First-principles data

PBE+D3(BJ) gives orthorhombic In₂AlP₃ (010) (Imm2) (6.1 Å thick film) an electron affinity (EA) of 4.5 eV.